Computed values

r2SCAN+rVV10 predicts that cubic At₆Cs₂Te [#225] has a shortest Te–At distance of 3.05 angstrom and a shortest Cs–At distance of 4.23 angstrom.
r2SCAN predicts that tetragonal CrNbRuTa [#99] has a density of states at the Fermi level with spin-orbit coupling of 0.30 per eV per atom and a cohesive energy including spin-orbit coupling of 6.09 eV atom⁻¹.